Calculated properties

Q: What does HSE06 ΔSCF on r²SCAN+rVV10 geometries give for a surface Hf atom (bonded to 6 O, and to N of the adsorbate; 3.0 Å below the adsorbate-free surface's top heavy atom) beside the adsorbed product of the step O-H* + Hf(NMe2)4 → O-Hf(NMe2)3* + HNMe2 on amorphous HfO2 with 6.7 OH per nm² (coverage 0.84 per nm²) (remark: its lab check passed, but had no case like this; one small patch, and a learned potential made the glass; its calibration, in a metal, may not carry over; the product may have lower forms; less sure for a transition metal in a compound)?
A: The Hf 4f7/2 core-electron binding energy (CEBE) from the adsorbate-free substrate's vacuum level on a scale anchored to one measured line is 21.06 eV.